Calculated properties

At the r²SCAN+SOC level, CuAuIn4 (I422) (remark: doubtful: it includes the strain energy of another functional's geometry) shows an energy of mixing from AuIn2 and CuIn2 in the I4/mcm structure of -5.355 meV/atom.